Computed values

Task: estimate the the study of a defect (r2SCAN+rVV10, against HSE06's band edges) result for interstitial Co in hexagonal GeSb4Te7 (P-3m1).
Answer: defect formation energy (DFE) with E_F at the center of the band gap, under defect-favoring growth conditions 1.65 eV and interstitial E_f at E_F = E_g/2 (elemental chemical potential) 1.20 eV